Calculated properties

bixbyite In2O3 [Ia-3], interstitial H next to interstitial O, net spin 1 μB at charge +2 and 0 μB at charge +1, in a metastable form at charge +1 / DD-r2SCAN + one-dimensional multiphonon theory with HSE06 coupling (remark: the pair isn't bound at some charges; other routes probably dominate; such values missed their lab check badly, and real capture can be far faster) / electron capture cross section by direct multiphonon emission at room temperature for the defect in charge state +2 7e-16 cm²
the hcp Ru(0001) / 1 atomic plane of rock-salt TiN(001) / hcp Ru(0001) junction, listed from the bottom up, matched at 16:11:16 surface cells, strained by up to 2.1%, each crystal's close-packed rows turned from the last one's by 4° then 4° / r2SCAN (remark: this method missed its lab check; an idealized interface; a layer is distorted or partly rebuilt; a lower structure may exist) / work of adhesion (W_adh) of the TiN interlayer to the lower Ru 2.41 J/m2
rhombohedral lanthanum aluminate, interstitial Br, at the lowest point of the migration energy curve / r2SCAN (remark: rough, as the host's stress is far from linear; a rival form or path lies close; depends on the cell's size; not checked against measurements) / lowest principal elastic dipole moment at charge +1 and EF = Ev (positive sign: defect expands the lattice) 32.6 eV / second-largest principal value of the elastic dipole tensor Pij at q = +1 with the Fermi level at the valence band edge (positive sign for expansion) 38.6 eV / elastic dipole tensor, max. principal value (q = +1, EF at VBM, > 0 for expansion) 55.0 eV
hexagonal cobalt [#194], interstitial C (C_i) diffusion, ferromagnetic state, highest-energy saddle for three-dimensional migration, C–Co coordination number 4 / RPBE / nearest C–Co separation 1.73 angstrom / C offset from the nearest ideal Co position 1.37 angstrom / C hop length 1.77 angstrom
HfO2 [Pca21], Zr on Hf's site, charge -1, spin 1/2, about C1 symmetry, nucleus: O with 3 Hf at 2.03 to 2.16 Å, 3.54 Å from the atom with the most spin / r2SCAN on HSE06 geometries (remark: the electron may be partly the host's own) / nuclear quadrupole coupling constant of ¹⁷O 1.68 MHz / site spin magnetisation (Voronoi-cell integration) 0.054 electrons
alpha-Al2O3 [R-3c], Hf on Al's site next to Si on Al's site, charge +1, spin 1/2, about C3 symmetry, nucleus: O with 4 Al at 1.86 to 1.98 Å, 4.95 Å from the atom with the most spin, mean of 3 alike / HSE06 (remark: this charge is never the stable one) / isotropic ¹⁷O HFCC -3.07 MHz / ¹⁷O dipolar hyperfine coupling T (A∥ = a_iso + 2T) -0.73 MHz / nuclear quadrupole coupling constant of ¹⁷O 2.94 MHz / ηQ 0.43 / site spin magnetisation (Voronoi-cell integration) 0.004 electrons / Np↑ − Np↓ in the atom's PAW sphere 0.003 electrons
amorphous Ga-Zn mixed oxide with a molar Ga-to-Zn ratio of 2:1, O atom (bonded to 3 Ga; 3.85 Å from the defect) at an O vacancy (charge 0; the missing O was bonded to 2 Ga and 1 Zn; nearest metals Ga at 1.5 Å, Ga at 1.7 Å, Zn at 2.6 Å, Zn at 3.2 Å and Ga at 3.6 Å) / r2SCAN (remark: not checked against measurements; a learned potential made the glass; with the core hole its sign may differ) / O 1s binding energy shift in the initial-state approximation, relative to the O mean in the pristine film -0.05 eV / ΔEB(O 1s, initial state) with respect to the same site in the defect-free cell -0.02 eV
V_O near the SiO2/Si(001) interface, model 2, 1.4 Å into the Si from interface 1, total charge 0, reaction: Si-Si + HCl → Si-Cl + H-Si / r2SCAN+rVV10 (remark: one path at one site in one model; may include a change elsewhere in the stack; not checked against measurements) / forward reaction barrier 1.30 eV / ETS − EFS 1.34 eV / reaction energy -0.04 eV
cobalt interstitial in amorphous ZrSiO4, q = +3, ensemble mean over amorphous models, lowest-energy site in each / r2SCAN (remark: this method missed its lab check; a learned potential made the glass) / first-neighbour distance of the Co atom 1.75 angstrom
Pd-segregated Ru(0001)/α-quartz SiO2(0001) coincidence interface, O-terminated, area per solute 0.82 nm², supercell with 13:4 surface cells, rotation angle 13.9°, in-plane strains in SiO2 of -0.9% and -0.9% / PBEsol (remark: the same calculation in r2SCAN missed its lab check; an idealized interface, with no sites tried inside the SiO2; the fracture surfaces are metastable; the bare oxygen-rich face may have a lower form) / Rice-Wang change in work of separation per solute atom, solute on the Ru fracture surface (negative if embrittling) -0.15 eV
amorphous HfO2 on amorphous SiO2, O vacancy with added 2 F (charge 0; 0.5 Å into the amorphous HfO2 from the interface; nearest its centre are Hf at 1.3 Å, O at 1.4 Å and F at 1.8 Å) in a stack / PBEsol on HSE06 geometries (remark: atoms' shifts narrowly missed their lab check; one small model of the interface; includes a wider rearrangement of the stack) / defect-induced initial-state Hf 4f core-level shift for one atom 1.3 Å from the defect center 0.15 eV / defect-induced initial-state O 1s core-level shift for one atom 1.4 Å from the defect center -0.21 eV / defect-induced initial-state O 1s core-level shift for one atom 1.9 Å from the defect center 0.16 eV / defect-induced initial-state Si 2p core-level shift for one atom 2.5 Å from the defect center 0.96 eV / defect-induced initial-state O 1s core-level shift for one atom 2.7 Å from the defect center 0.49 eV / defect-induced O 1s BE shift without final-state effects (one atom 2.8 Å from the defect center, lower signed value of the 2 site types there) 0.01 eV
the reaction Al(N(CH3)2)2(Cp)* → Al(N(CH3)2)(Cp)* + N(CH3)2* on Al/Cu-terminated η2-CuAl(001) (axes b < c < a) / rev-vdW-DF2 / transition-state Al–N bond length for the bond being broken 3.26 angstrom / magnitude of the imaginary vibrational wavenumber at the saddle point, slab kept rigid 36 cm⁻¹ / Bader charge on the adsorbate in the transition state (net) -0.62 e / zero-point energy correction to the forward activation energy -0.02 eV
amorphous In-Ga mixed oxide with a molar In-to-Ga ratio of 1:1, In atom (bonded to 5 O; to 6 O without the defect; 2.60 Å from the defect) at an O vacancy (charge +2; the missing O was bonded to 3 In and 1 Ga; nearest metals In at 2.1 Å, Ga at 2.2 Å, In at 2.3 Å, In at 2.6 Å and Ga at 3.4 Å) / r2SCAN (remark: not checked against measurements; a learned potential made the glass; without the cell's charged background, about 0.2 eV higher per unit of positive charge; with the core hole its sign may differ) / In 1s binding energy shift in the initial-state approximation, relative to the In mean in the pristine film 0.14 eV / ΔEB(In 1s, initial state) with respect to the same site in the defect-free cell 0.45 eV
As vacancy near the interface of In0.5Al0.5As strained in-plane to the In0.5Ga0.5As(001) lattice, at a depth of 5.1 Å in the In0.5Al0.5As from interface 1, with 2 Al + 2 In as nearest neighbors / TASK (remark: one site in one model; shallow levels aren't counted) / stable charge state at the VBM of In0.5Ga0.5As 1 e / charge state with the lowest formation energy for EF at the CBM of In0.5Ga0.5As -1 e
SiH4 adsorbed on Si-terminated C54-TiSi2(111) precovered with 3.9 (Cp) per nm², 1.82 nm² surface supercell / rev-vdW-DF2 (remark: the layer has a lower arrangement that the search missed) / Si-H bond length of the adsorbed species 1.49 angstrom
gaseous PMe2(NEtMe), name: (ethylmethylamino)dimethylphosphine / G0W0@ωB97X-D3(BJ)//ωB97X-D3(BJ) / ionisation energy of occupied level 13, counted from the highest, degenerate levels grouped 15.9 eV / ionisation energy of occupied level 14, counted from the highest, degenerate levels grouped 17.6 eV / ionisation energy of occupied level 15, counted from the highest, degenerate levels grouped 20.0 eV